DFT results

ordered ZnSn₀.₇₅Ge₀.₂₅N₂ (P1, #1), at 15 gigapascals by HSE12s → atomic volume 11.8 Å³ per atom
AlTi₂ (P6₃/mmc, #194) by rMS-RPBEl → atomic volume 16.7 Å³ per atom